* lead(IV) oxide (P42/nmc, tetragonal): r2SCAN meta-GGA E_f -0.91 eV atom⁻¹; vs experiment: PbO2 (P42/mnm): formation enthalpy -66.1 kcal/mol (298 K)
* MgSiTeO5 (C2/c, monoclinic): r2SCAN+rVV10 E_f -2.36 eV atom⁻¹
* Br3F5 (Cm, monoclinic): r2SCAN+rVV10 E_f -0.78 eV atom⁻¹
* CrGe2O6 (I41md): r2SCAN+U E_f -1.95 eV atom⁻¹